Simulation summary

adlayer of acac on Si-terminated NiSi2(111), 1.54 nm² cell, acac: acetylacetonate by rev-vdW-DF2 (remark: not checked against measurements; lies above a mixture of thinner and denser layers in rev-vdW-DF2) → ΔEf per adsorbate at θ = 3.3 nm⁻² (ref. CH4(g), H2O(g), H2(g)) 4.34 eV
an adlayer of atomic I on Si-terminated PtSi(011) (axes b < a < c), 1.58 nm² cell by r2SCAN+rVV10//rev-vdW-DF2 (remark: not checked against measurements) → adsorbate formation energy averaged over the layer, 7.6 nm⁻², with the chemical potential set by I2(g) -1.37 eV, adsorbate formation energy averaged over the layer, 10.1 nm⁻², with the chemical potential set by I2(g) -0.85 eV
I-covered TaSi2(10-12) surface with Si termination (atomic I adlayer), surface cell area 1.53 nm² by rev-vdW-DF2 (remark: not checked against measurements) → adsorbate formation energy averaged over the layer, 0.7 nm⁻², with the chemical potential set by I2(g) -1.60 eV, adsorbate formation energy averaged over the layer, 2.6 nm⁻², with the chemical potential set by I2(g) -1.62 eV, adsorbate formation energy averaged over the layer, 3.9 nm⁻², with the chemical potential set by I2(g) -1.59 eV, adsorbate formation energy averaged over the layer, 5.2 nm⁻², with the chemical potential set by I2(g) -1.57 eV, adsorbate formation energy averaged over the layer, 6.5 nm⁻², with the chemical potential set by I2(g) -1.42 eV
F-covered Al3Ti(110) surface with Al termination (atomic F adlayer), surface cell area 1.4 nm² by rev-vdW-DF2 (remark: not checked against measurements; the surface itself rearranges; may be far too high, as forms that rebuild the surface were set aside) → adsorbate formation energy averaged over the layer, 15.0 nm⁻², with the chemical potential set by F2(g) -4.43 eV, adsorbate formation energy averaged over the layer, 18.6 nm⁻², with the chemical potential set by F2(g) -4.39 eV
W adatom overlayer on Si-terminated WSi2(112) (tetragonal phase), surface cell area 1.24 nm² by rev-vdW-DF2 (remark: not checked against measurements; at best metastable in rev-vdW-DF2) → ΔEf per adsorbate at 18.5 nm^-2 vs. W(s), mean 0.88 eV
CH3C-covered Mo(111), surface cell area 1.2 nm² by r2SCAN+rVV10//rev-vdW-DF2 (remark: at best metastable in rev-vdW-DF2) → average formation energy per adsorbed species at 10.0 per square nanometre, relative to CH4 and H2 in the gas phase 1.83 eV, average formation energy per adsorbed species at 10.8 per square nanometre, relative to CH4 and H2 in the gas phase 2.00 eV
C adatom layer on IrAl(110) terminated by both Al and Ir atoms, surface cell area 1.02 nm² by optB88-vdW//rev-vdW-DF2 (remark: not checked against measurements; the surface itself rearranges; at best metastable in rev-vdW-DF2) → average formation energy per adsorbed species at 7.8 per square nanometre, relative to CH4 and H2 in the gas phase 3.03 eV
an adlayer of atomic F on Si-terminated C49-TiSi2(021) (axes a < c < b), 1.36 nm² cell by r2SCAN+rVV10//rev-vdW-DF2 (remark: not checked against measurements; the surface itself rearranges; lies above a mixture of thinner and denser layers in rev-vdW-DF2; may be far too high, as forms that rebuild the surface were set aside) → adsorbate formation energy averaged over the layer, 14.7 nm⁻², with the chemical potential set by F2(g) -4.17 eV
Cl adatom layer on RuAl(110) terminated by both Al and Ru atoms, surface cell area 1.01 nm² by RPBE//rev-vdW-DF2 (remark: not checked against measurements; a forced packing, past saturation) → adsorbate formation energy averaged over the layer, 15.8 nm⁻², with the chemical potential set by Cl2(g) -0.27 eV
CH3C-covered W(110), surface cell area 1.14 nm² by rev-vdW-DF2 → average formation energy per adsorbed species at 10.5 per square nanometre, relative to CH4 and H2 in the gas phase 1.21 eV
B adlayer on the Ru(10-11) surface, surface cell area 0.93 nm² by optB88-vdW//rev-vdW-DF2 → average formation energy per adsorbed species at 1.1 per square nanometre, relative to BH3 and H2 in the gas phase -2.01 eV, average formation energy per adsorbed species at 4.3 per square nanometre, relative to BH3 and H2 in the gas phase -1.82 eV, average formation energy per adsorbed species at 7.6 per square nanometre, relative to BH3 and H2 in the gas phase -1.60 eV, average formation energy per adsorbed species at 11.9 per square nanometre, relative to BH3 and H2 in the gas phase -1.40 eV, average formation energy per adsorbed species at 15.1 per square nanometre, relative to BH3 and H2 in the gas phase -1.31 eV, average formation energy per adsorbed species at 17.3 per square nanometre, relative to BH3 and H2 in the gas phase -1.29 eV
overlayer of CH3O on the Si-terminated hexagonal MoSi2(10-11) surface, surface cell area 1.07 nm² by RPBE//rev-vdW-DF2 (remark: not checked against measurements) → ΔEf per adsorbate at θ = 0.9 nm⁻² (ref. CH4(g), H2O(g), H2(g)) 0.63 eV, ΔEf per adsorbate at θ = 1.9 nm⁻² (ref. CH4(g), H2O(g), H2(g)) 0.70 eV, ΔEf per adsorbate at θ = 2.8 nm⁻² (ref. CH4(g), H2O(g), H2(g)) 0.78 eV
NH2 overlayer on the Si-terminated (011) face of IrSi (b < a < c axis setting), surface cell area 1.57 nm² by RPBE//rev-vdW-DF2 (remark: not checked against measurements; the surface itself rearranges; may be far too high, as forms that rebuild the surface were set aside) → average formation energy per adsorbed species at 14.6 per square nanometre, relative to NH3 and H2 in the gas phase 0.55 eV
I adatom layer on HfN(100) terminated by both Hf and N atoms, surface cell area 1.03 nm² by optB88-vdW//rev-vdW-DF2 (remark: not checked against measurements; the program warned about an electronic state) → adsorbate formation energy averaged over the layer, 1.0 nm⁻², with the chemical potential set by I2(g) -2.71 eV, adsorbate formation energy averaged over the layer, 1.9 nm⁻², with the chemical potential set by I2(g) -2.63 eV, adsorbate formation energy averaged over the layer, 2.9 nm⁻², with the chemical potential set by I2(g) -2.57 eV, adsorbate formation energy averaged over the layer, 3.9 nm⁻², with the chemical potential set by I2(g) -2.53 eV, adsorbate formation energy averaged over the layer, 4.9 nm⁻², with the chemical potential set by I2(g) -2.52 eV, adsorbate formation energy averaged over the layer, 5.8 nm⁻², with the chemical potential set by I2(g) -2.35 eV
C adatoms on the Ni-terminated (100) surface of δ-Ni2Si (axes b < a < c), surface cell area 1.05 nm² by rev-vdW-DF2 (remark: not checked against measurements) → average formation energy per adsorbed species at 1.0 per square nanometre, relative to CH4 and H2 in the gas phase 2.48 eV
an adlayer of SiF on Si-terminated Mo5Si3(110), 1.01 nm² cell by optB88-vdW//rev-vdW-DF2 (remark: not checked against measurements) → ΔEf per adsorbate at θ = 1.0 nm⁻² (ref. HF(g), SiH4(g), H2(g)) -1.63 eV, ΔEf per adsorbate at θ = 4.0 nm⁻² (ref. HF(g), SiH4(g), H2(g)) -1.56 eV, ΔEf per adsorbate at θ = 8.0 nm⁻² (ref. HF(g), SiH4(g), H2(g)) -1.46 eV, ΔEf per adsorbate at θ = 9.9 nm⁻² (ref. HF(g), SiH4(g), H2(g)) -1.36 eV, ΔEf per adsorbate at θ = 11.9 nm⁻² (ref. HF(g), SiH4(g), H2(g)) -1.17 eV